Task: estimate the DFT-PBEsol result for orthorhombic ordered Hf<sub>0.5</sub>Ti<sub>0.5</sub>Si<sub>2</sub> in Amm2, orthorhombic.
Answer: density of states within about 0.2 eV of the Fermi level 0.231 states/eV per atom